Simulation summary

Compound & System & Functional & Remark & Result \\
\hline
OH-terminated SiO2(101) (α-cristobalite, single silanols, 4.9 OH nm⁻²) & etch step (*O)3SiBr + HF(g) + H2O(g) → (*O)2SiBrF + *OH + H2O(g) (HF breaking the Si-O back bond, with H2O as the proton's relay), lateral cell size: 1.63 nm² & HSE06-D3(BJ)//r2SCAN+rVV10 & not checked against measurements & total adsorption energy of the two co-adsorbed reactants (negative for exothermic adsorption) -1.31 eV; ΣE(isolated products) − ΣE(isolated reactants) 0.70 eV; reaction energy from separated reactants to separated products at the most favorable site found -0.30 eV; reaction energy before product desorption (relative to isolated reactants) 0.01 eV \\
CH3/Si(111) at 1 ML coverage (one CH3 on every topmost Si) & etch step (*Si)3Si(CH3) + H2O(g) + H2O(g) → (*Si)2Si(CH3)(OH) + *SiH + H2O(g) (H2O breaking the Si-Si back bond, with a second H2O as the proton's relay), lateral cell size: 1.15 nm² & HSE06-D3(BJ)//r2SCAN+rVV10 & not checked against measurements & total adsorption energy of the two co-adsorbed reactants (negative for exothermic adsorption) -0.46 eV; ΣE(isolated products) − ΣE(isolated reactants) 0.94 eV; reaction energy before product desorption (relative to isolated reactants) 0.64 eV; desorption energy E_des of the volatile product 0.30 eV \\